According to r2SCAN, ZrS2 in I41/amd has an energy relative to the P42/nmc structure of -128.9 meV/atom.